Computed values

Calculations on the band of the O-H stretch of weakly hydrogen-bonded OH bonded to Ga and Si (one mode per cell) at the reacting site before the step Ga-O-H* + HfCl4 → Ga-O-HfCl3* + HCl (earlier: GaMe3 binds at O-H and loses Me as CH4, then H2O replaces the grafted group's Me with OH, releasing CH4 (twice)) on α-cristobalite SiO2(101) slab bearing 4.9 single silanols (≡Si-OH) per square nanometer of surface (slab model with a cell area of 1.6 nm²) with r2SCAN+rVV10 (remark: such values missed their lab check in r2SCAN+rVV10; rough for a hydrogen-bonded group) yield an anharmonic wavenumber (Morse estimate) of 3453 cm-1.
With r2SCAN+rVV10, we obtain for the band of the O-H stretch of hydrogen-bonded OH bonded to Si (2 modes per cell) at the reacting site after the step O-H* + MoO2Cl2 → O-MoO2Cl* + HCl on Si0.5Ge0.5(100), with OH on each dimer's Si and H on its Ge, on alternate sides of the row (1.2 nm² cell) (remark: one random arrangement of the alloy; the product may have lower forms; rough for a hydrogen-bonded group) an anharmonic wavenumber (Morse estimate) of 3478 cm-1.
Calculations on the band of the symmetric N-H stretch of hydrogen-bonded NH2 bonded to Si (mixed with the antisymmetric N-H stretch of weakly hydrogen-bonded NH2 bonded to Si; one mode per cell) at the reacting site before the step N-H* + HfCl4 → N-HfCl3* + HCl on Si3N4 (amorphous, surface NH2: 4.3 nm⁻², surface NH: 4.3 nm⁻²) (slab model with a cell area of 1.2 nm²) with r2SCAN+rVV10 (remark: such values missed their lab check in r2SCAN+rVV10; one small patch, and a learned potential made the glass; rough for a hydrogen-bonded group) yield an anharmonic wavenumber (Morse estimate) of 3357 cm-1.
With r2SCAN+rVV10, we obtain for the band of the O-H stretch of hydrogen-bonded OH bonded to two Hf (one mode per cell) at the reacting site before the step O-H* + RuCp2 → O-Ru(C5H5)* + CpH on hydroxylated monoclinic HfO2(-111), with 2.3 terminal OH and 2.3 bridging OH per nm² (1.3 nm² cell) (remark: such values missed their lab check in r2SCAN+rVV10; rough for a hydrogen-bonded group) an anharmonic wavenumber (Morse estimate) of 2834 cm-1.